{"formula": "orthorhombic Ca2Ir2Zn", "sg": "Immm", "case": "(001) face", "xc": "PBEsol", "surface energy per unit area [J/m^2]": 0.89}
{"formula": "Y3Al5O12 garnet", "experiment": "band gap 6.5 eV", "xc": "HSE06", "calculated Eg (direct) [eV]": 6.26}
{"formula": "orthorhombic LaPdIn2", "sg": "Cmcm", "xc": "LDA", "magnetic moment [μB/atom]": 0.00}
{"formula": "monoclinic Ga2Si2O7", "sg": "P21/c", "case": "neutral vacant oxygen site (Va_O), O-rich", "xc": "r2SCAN", "formation energy E_f [eV]": 4.98}
{"formula": "monoclinic Mg2Cd2TeSe3", "sg": "C2", "xc": "r²SCAN+rVV10", "heat of formation [eV atom⁻¹]": -1.00}
{"formula": "chalcopyrite CuBSe2", "sg": "I-42d", "case": "(211) surface", "xc": "PBEsol", "surface energy per unit area [J/m^2]": 0.51}
{"formula": "Zr4PtCu", "sg": "I422", "xc": "r2SCAN", "mean atomic volume [Å³/atom]": 19.6}
{"formula": "orthorhombic Ca2GeS4", "sg": "Pnma", "case": "(100) face", "xc": "r2SCAN", "r2SCAN energy change on adsorption of CH4 without dissociation [eV]": -0.22}
{"formula": "trigonal RbLiSnF6", "sg": "P-31c", "xc": "HSE06", "calculated bandgap [eV]": 8.04}
{"formula": "tetragonal PtSe", "sg": "P42/mmc", "xc": "r²SCANh", "mean atomic volume [Å³/atom]": 21.5}
{"formula": "Pb27RhTi2O33", "sg": "P1", "xc": "r²SCAN+rVV10", "density [g cm⁻³]": 9.17, "ΔE vs. competing phases [meV atom⁻¹]": 65, "atomisation energy per atom [eV atom⁻¹]": 4.48}
{"formula": "Sc6SiS4", "sg": "C2/m", "xc": "r2SCAN", "average surface energy of the equilibrium crystal shape [J/m^2]": 0.763, "largest {hkl} Wulff area fraction [%]": 66, "equilibrium morphology flatness": 1.04, "elongation of the crystal's equilibrium form": 1.01, "equilibrium crystal shape (ECS) sphericity Ψ": 0.81, "formation energy of a 5 nm nanoparticle [eV atom⁻¹]": -1.556}